We ran r2SCAN meta-GGA on rhombohedral MgZrO3 (space group R3c) and found that its ⟨V_Bader⟩(Mg) is 4.7 Å3, its ⟨V_Bader⟩(Zr) is 10.2 Å3 and its ⟨V_Bader⟩(O) is 14.2 Å3.
When cubic Laves phase NbCo2 is calculated with r2SCAN meta-GGA, the spectral reflectance R(λ) at 450 nm is 57 %, the spectral reflectance R(λ) at 550 nm is 56 %, the spectral reflectance R(λ) at 633 nm is 60 % and the spectral reflectance R(λ) at 650 nm is 59 %.
We ran r2SCAN meta-GGA on cubic CuAl7 (space group Fm-3m) and found that its free-carrier plasma frequency is 8.03 eV, its RMS Fermi velocity is 10.7 ×10⁵ m/s and its resistivity–mean free path product (ρλ) is 8.59 ×10⁻¹⁶ Ω m².
We ran r2SCAN meta-GGA on tetragonal Zr4CoBi2 (space group I4/mcm) and found that its ⟨V_Bader⟩(Zr) is 17.3 Å3, its ⟨V_Bader⟩(Co) is 18.6 Å3 and its ⟨V_Bader⟩(Bi) is 37.0 Å3.